First-principles data

* monoclinic ZrO2, nearest-neighbor F_O–Sr_Zr pair, charge 0, spin 1/2, on the O site with 3 Zr at a mean 2.09 Å, about C1 symmetry, nucleus: Zr with 7 O at 2.03 to 2.44 Å, 2.05 Å from the atom with the most spin: PBEsol on HSE06 geometries (remark: this charge is never the stable one; the isotropic part is numerically unsure by about 3 MHz; the isotropic part lacks core polarization) isotropic hyperfine parameter a for zirconium-91 9.94 MHz